Formula  Symmetry  Case  Theory  Result
CoSi(OH)6  P1  -  r2SCAN+rVV10  formation energy per atom -1.47 eV/atom
Ba2YSc3O8  P4/mmm  -  DFT-PBE  formation energy per atom -3.30 eV/atom
TaFeB  P-62m  no spin  DFT-PBE  formation energy per atom -0.63 eV/atom
PbPtK  P2$_1$3  -  DFT-r2SCAN  mean atomic volume 32.7 A^3/atom
RbRuF6  R-3  -  DFT-r2SCAN  mean atomic volume 15.7 A^3/atom
orthorhombic CsPbBr3  Pnma  -  DFT-HSE06  computed E$_{gap}$ 3.71 eV
LiAlC  F-43m  -  DFT-r2SCAN  formation energy per atom -0.20 eV/atom
Re3S2Br5  P-1  no spin  DFT-PBE  formation energy per atom -0.52 eV/atom